- rock-salt rubidium bromide [Fm$\bar{3}$m], (001) plane strained biaxially by -1%: PBE+D3(BJ) mean electron effective mass 0.37 electron masses